DFT results

When Li on Ca's site in rock-salt CaS (Fm-3m) is calculated with r²SCAN with HSE06 band edges (remark: further charges may be stable), the acceptor ionization energy (0/−1) is 0.47 eV and the transition level ε(0/−1) measured down from the CBM is 2.95 eV.